DFT results

Within EAM (force field), hexagonal trititanium aluminide (Ti3Al) [P63/mmc] (+1.2% biaxial strain in the (10-10) plane) is found to have a total energy per atom referenced to zero strain of 3.259 meV per atom and a mean in-plane stress σ_∥ (positive = tensile) of 2.475 GPa.
Within SevenNet-l3i5 (machine-learned potential), Sr4Ni3PdIn4 [Pm] (-1% biaxial strain in the (010) plane) is found to have a total energy per atom referenced to zero strain of 0.675 meV per atom and a mean in-plane stress σ_∥ (positive = tensile) of -0.442 GPa.
ruthenium (Ru) (+2.25% shear strain between [1-100] and [0001]) was studied in PET-OMAD-S (machine-learned potential), where its total energy per atom referenced to zero strain equals 3.708 meV per atom and its shear component of the stress tensor equals 3.976 GPa.
tetragonal ordered GaAs0.4Sb0.6 [I-4m2] (+2.4% uniaxial strain along [110]) was studied in PBEsol, where its total energy per atom referenced to zero strain equals 2.943 meV per atom and its uniaxial tensile stress (negative in compression) equals 1.605 GPa.